| formula | space group | functional | result |
|---|---|---|---|
| CaLa2Pd4As4 | #47 | r2SCAN | average interband ε₂ between 800 and 2500 nm 22 |
| In3SiF7 | #8 | r2SCAN+rVV10 | Bader partial charge averaged over In sites 0.91 e; Bader partial charge averaged over Si sites 3.41 e; Bader partial charge averaged over F sites -0.88 e |
| LaPd3Si2 | C2/m | r2SCAN | density of electronic states at εF 0.44 per eV per atom |
| Mn2FeCoP2 | #26 | r2SCAN | Vzz(Fe) -1.85 ×10²¹ V/m²; quadrupole asymmetry parameter for iron 0.34; Vzz(Co) 2.03 ×10²¹ V/m²; quadrupole asymmetry parameter for cobalt 0.01; modulus of the cobalt nuclear quadrupole coupling e²Qq/h 20.6 MHz; max. NQR freq. (Co) 4.41 MHz |
| C30H10Eu4O26 | P-1 | r2SCAN+rVV10 | electron effective mass mn* (density of states) 8.1 m0; effective density of states in the conduction band at room temperature 5.8e+20 per cm³; CB1–CB2 separation within the CBM spin channel 0.00 eV; ΔE from CBM to opposite-spin CBM 2.61 eV; effective hole mass 6.7 m0; density of states effective mass of holes 6.0 m0 |
| TiRh5 | #65 | r2SCAN | density of electronic states at εF 1.05 per eV per atom |
| InTeSe | #14 | r2SCAN+rVV10 shifted to the HSE06 gap | long-wavelength index of refraction 3.58; ε∞ 12.8; index of refraction at 589 nm 4.66; birefringence Δn at long wavelengths 1.155; birefringence (λ = 589 nm) 2.166; threshold energy for direct absorption of 1 per micrometer 1.53 eV |
| AcRuO4Cl | #12 | r2SCAN | average volume per atom 21 Å^3/atom |